## fivefold-coordinated site on ScF3(100), ligand transfer F* + SiCl4 → Cl* + SiFCl3, which hands Cl to a top Sc atom (originally bonded to 5 F), 1.62 nm² cell
transition-state theory on r2SCAN+rVV10 results
remark: this method missed its lab check on barriers
log10 of the rate per empty site in s⁻¹ for gas-phase reactant at 1 Torr crossing the barrier at 150 °C: 4.0
log10 of the rate per empty site in s⁻¹ for gas-phase reactant at 1 Torr crossing the barrier at 250 °C: 3.3
log10 of the rate per empty site in s⁻¹ for gas-phase reactant at 1 Torr crossing the barrier at 350 °C: 2.9
log10 of the first-order rate constant in s⁻¹ for reaction of the adsorbed reactant at 150 °C: 8.1
log10 of the first-order rate constant in s⁻¹ for reaction of the adsorbed reactant at 250 °C: 8.7
log10 of the first-order rate constant in s⁻¹ for reaction of the adsorbed reactant at 350 °C: 9.2

## near-interface O interstitial in Si2N2O/Si(001), 0.3 Å into the Si from interface 2, bonded to 2 Si at charge 0, bonded to 2 Si at charge -2, Fermi level at the VBM of Si, against O2 molecules
HSE results
remark: one site in one model; not checked against measurements
defect formation energy in charge state 0: -3.39 eV

## monoclinic HfO2, Sr_Hf–Ta_Hf pair, charge -1, atom: Sr with 7 O at 2.28 to 2.46 Å, part of the defect
HSE06 ΔSCF on r2SCAN geometries results
remark: such values missed their lab check, which had only other elements
Sr 3d BE shift referenced to the strontium-on-hafnium defect with charge -2: 0.33 eV

## hydroxylated monoclinic ZrO2(001), with 7.5 bridging OH per nm², reaction O-Ta(NMe2)4* + H2O → O-Ta(NMe2)3(OH)* + HNMe2 (co-reactant's ligand exchange; following O-H* + Ta(NMe2)5 → O-Ta(NMe2)4* + HNMe2; the grafted Ta is bonded to two O of the surface), 1.07 nm² cell
r2SCAN+rVV10 results
remark: the saddle covers only a later part of the step
change in the supercell dipole moment along the outward surface normal from the pre-reaction surface to the TS: 0.18 e Å

## atomic Si on the ferromagnetic Ni(111) surface, 2.1 Si atoms/nm², most stable site
RPBE on rescaled rev-vdW-DF2 geometries results
remark: the same calculation in rev-vdW-DF2 missed its lab check on pure metals
ΔE_ads(Si) with respect to solid Si, exothermic negative: -0.45 eV

## wurtzite GaN, B_Ga–Fe_Ga pair, charge -1, spin 2, about C1 symmetry, nucleus: Ga with 4 N at 1.91 to 1.97 Å, 3.23 Å from the atom with the most spin, mean of 2 alike
DD-PBE0 on HSE06 geometries results
⁶⁹Ga quadrupolar coupling constant C_Q: -12.5 MHz
spin density integrated over the atom's Voronoi cell: 0.006 electrons

## the reaction Mo(CH2CHCH2)Cp(CO)2* → Mo(cyclo[CCHCHCHCH])(CH2CHCH2)(CO)2* + H* on Mo(110) precovered with 9.1 CO per nm², 1.75 nm² cell
rev-vdW-DF2 results
remark: this method missed its lab check on clean surfaces' barriers; the barrier may be far too high, as the path may not begin at the reactant's lowest pose
transition-state energy relative to the adsorbed reactant: 2.26 eV
change in apparent activation energy relative to the clean surface, both measured from the gas phase: 3.50 eV

## freestanding (001)-oriented rutile TiO2 (P42/mnm) film 10 cation layers thick, 2×2 cell, with 2 × (3 O replaced by 2 N) on each face per 84 Å² cell
one-shot HSE06 on r2SCAN+rVV10 orbitals and geometries results
remark: not checked against measurements
specific surface energy (mean of both faces, relative to the crystal and free NH3 and H2O at 0 K): 3.0 J/m²
energy to replace 3 O of the bare film with 2 N, using NH3 and producing H2O (negative if favored): 4.428 eV
ionisation potential shift relative to the clean slab (measured from the bulk valence band maximum, averaged over the two faces): 0.15 eV

## Al4Sb3As (P-43m), Ag on Al's site, an ordered alloy
HSE results
ZPL energy for electron capture by the -1 charge state: 0.51 eV
Franck-Condon shift d_FC for capture of an electron by a center of charge -1: 0.14 eV
mean phonon energy of the q → q − 1 electron-capture transition with q = -1: 28 meV
lower bound on the HR factor for electron capture at charge -1: 4.9
classical barrier height E_b for radiationless electron capture at defect charge -1: 0.26 eV
PL band maximum ħω_max for radiative capture of a CBM electron in charge state -1: 0.38 eV

## Si-I, v_Si–Li_i pair, charge +1, spin 1, about C3v symmetry, nucleus: Si with 4 Si at 2.35 to 2.36 Å, 3.69 Å from the atom with the most spin, mean of 6 alike
r2SCAN on HSE06 geometries results
remark: the isotropic part lacks core polarization
isotropic hyperfine constant a(²⁹Si): -9.30 MHz
anisotropic ²⁹Si hyperfine constant b (A∥ = a + 2b): -2.28 MHz

## interstitially incorporated O close to where the SiO2 film meets the 4H-SiC(11-20) substrate, 1.0 Å into the amorphous SiO2 from interface 2, bonded to 2 Si at charge +2, bonded to 2 Si at charge -2, Fermi level at the VBM of 4H-SiC, against O2 molecules
HSE results
remark: one site in one model; its rebonding leaves an atom further out short of a bond; not checked against measurements
defect formation energy in charge state -1: 2.36 eV
defect formation energy in charge state -2: 4.18 eV

## wurtzite Zn0.67Mg0.33O with Al on 12.5% of the cation sites and compensating vacancies on 6.25% of the cation sites, stress-free, one quasi-random Zn23Mg16Al6O48 cell, lowest unconstrained path found for polarization reversal in 48 formula units
r2SCAN+rVV10 results
remark: not checked against measurements
activation barrier for ferroelectric switching: 17.9 meV per formula unit